Computed values

KSn2Cl5 (102) surface (space group I4/mcm), terminated by Sn over Cl | r²SCAN+rVV10 | outward shift δz of outer Sn atoms with respect to mid-slab -0.39 Å
Tutton salt Tl2Zn(SO4)2·6H2O (100) surface, terminated by O over O and TlH | r²SCAN | outward shift δz of outer O atoms with respect to mid-slab -0.14 Å
La5V2O12 (space group C2), (100) surface, ending in 2 La over 4 O | r²SCAN+U | outward shift δz of outer La atoms with respect to mid-slab -0.22 Å
Ba3GdInS6 (05-54) surface (space group R-3c), terminated by S over S and S | r²SCAN+rVV10 | outward shift δz of outer S atoms with respect to mid-slab -0.04 Å
Cu2Te2O5Cl2 (100) surface (space group P-4), terminated by half a plane of O over Cl | r²SCAN | outward shift δz of outer O atoms with respect to mid-slab 0.05 Å
Ta6Zn7 (01-12) surface (space group R-3m), terminated by TaZn2 over Ta | r²SCAN | outward shift δz of outer Zn atoms with respect to mid-slab 0.03 Å | outward shift δz of outer Ta atoms with respect to mid-slab -0.23 Å
EuNi5As3 (space group Cmcm), (010) surface, ending in half a plane of Ni over 2 Ni and 3 As | r²SCAN | outward shift δz of outer Ni atoms with respect to mid-slab -0.31 Å
LaYPd2As2 (0001) surface (space group P-3m1), terminated by half a plane of La over As | r²SCAN | outward shift δz of outer La atoms with respect to mid-slab -0.37 Å